formula & system & theory & remark & result \\
\hline
Si dangling bond with N, N, O back bonds plus an extra NH$_{2}$, near the interface of Si$_{2}$N$_{2}$O and Si(001) & 3.4 Å into the amorphous Si2N2O from interface 2 & HISS & one site in one model; the site was built around H, so may be tight; a lower structure may be missing; the passivant also bonds to other atoms; not checked against measurements & ΔE$_{pass}$ vs. N$_{2}$ and H$_{2}$ molecules, Fermi level at the Si midgap (exothermic < 0) -0.94 eV; NH$_{3}$ passivation energy E$_{pass}$ with 1/2 H$_{2}$ evolved (E$_{F}$ = E$_{v}$ + E$_{g}$/2 of Si, exothermic if negative) 0.29 eV \\
TS of the protolysis SiBr$_{3}$NH$_{2}$(g) + NH$_{3}$(g) → SiBr$_{2}$(NH$_{2}$)$_{2}$(g) + HBr(g) & singlet path & ωB97X-D3(BJ) & - & imaginary frequency magnitude 91 cm^-1; total Hirshfeld charge of the reactant 1 fragment -0.33 e \\